Q: What does a collision-limit estimate on ωB97M(2)//PBE0-D3(BJ) give for the gas-phase reaction Si(vinyl)(OMe)3 → Si(OMe)3 + vinyl (remark: not checked against measurements)?
A: The upper bound on log10(k∞/s⁻¹) at 200 °C is -29.4, the upper bound on log10(k∞/s⁻¹) at 300 °C is -20.9 and the upper bound on log10(k∞/s⁻¹) at 400 °C is -14.9.